* Zr2V2Ru (I4/mmm), 99Ru Mössbauer spectrum: r2SCAN meta-GGA chemical isomer shift of Ru relative to ruthenium metal -0.02 mm/s, quadrupole coupling eQV_zz at the Ru site -0.24 mm/s, EFG Vzz (Ru) -3.07 ×10²¹ V/m², asymmetry parameter of the electric field gradient at Ru 0.08
* C12H10N2O5Pb (Cc): r²SCAN+rVV10 N 2p electron count per atom (filled states) 3.6, occupied N 2p band centre relative to the VBM -3.87 eV, H 1s electron count per atom (filled states) 0.6, occupied H 1s band centre relative to the VBM -5.85 eV, Pb 6s electron count per atom (filled states) 1.9, occupied Pb 6s band centre relative to the VBM -4.82 eV
* Ta3Mn4Ga (P4/mmm): r2SCAN meta-GGA (remark: metallic, and in good metals electrons carry most of the heat) B/G ratio 1.88, longitudinal wave speed cL 5.03 km s⁻¹, S-wave velocity VS 2.81 km s⁻¹, average elastic wave velocity vm 3.13 km s⁻¹, ΘD 381 K, amorphous limit of the lattice thermal conductivity 0.99 W/m-K
* Li2UHf2Se6 (C2/m): r2SCAN meta-GGA first-neighbor distance r(Li–Se) 2.69 Å, first-neighbor distance r(Hf–Se) 2.70 Å, first-neighbor distance r(U–Se) 2.89 Å
* Y4PtAg3 (Pmm2): r2SCAN meta-GGA DOS(EF) 0.68 per eV per atom
* Ba2MnO3 (C2/c): r²SCAN+U elastic stiffness constant C44 41.2 GPa, elastic stiffness constant C55 42.4 GPa, elastic stiffness constant C66 29.0 GPa, elastic stiffness constant C15 -10.5 GPa, elastic stiffness constant C25 -2.7 GPa, elastic stiffness constant C35 2.9 GPa
* AuPS2 (Cm): r²SCAN+rVV10 elastic stiffness constant C44 41.8 GPa, elastic stiffness constant C55 21.9 GPa, elastic stiffness constant C66 13.8 GPa, elastic stiffness constant C15 -6.2 GPa, elastic stiffness constant C25 -18.0 GPa, elastic stiffness constant C35 -14.2 GPa
* PrMg2Ni9 (R-3m): r2SCAN meta-GGA ⟨q_Bader⟩(Pr) 1.48 e, ⟨q_Bader⟩(Mg) 1.59 e, ⟨q_Bader⟩(Ni) -0.52 e